Calculations on YPO4 (space group F-43m) with r2SCAN meta-GGA yield a heat of formation of -3.04 eV/atom.